Calculated properties

A surface Ga atom (bonded to 5 O, and to O of the adsorbate; 1.8 Å below the adsorbate-free surface's top heavy atom) beside intact adsorbed HCOOH on (010) β-Ga2O3 hydroxylated to 5.8 bridging and 5.8 terminal OH/nm² (surface coverage 0.73 nm⁻²) was studied in HSE06 ΔSCF on r2SCAN+rVV10 geometries (remark: its lab check passed, but had no case like this; partly dissociated, with a bond stretched by over 18%; at best metastable, as a reacted form is lower), where its Ga 2p3/2 BE shift from the substrate signal equals 0.20 eV.